[DFT (r2SCAN)] strontium selenate (SrSeO4) (I41/a): E_form = -1.8 eV atom⁻¹; vs experiment: SrSeO4 (P21/c): formation enthalpy -1143 kJ/mol (298 K)
[r2SCAN+rVV10] Ca2TmInSe5 (Cmc21): E_form = -1.8 eV atom⁻¹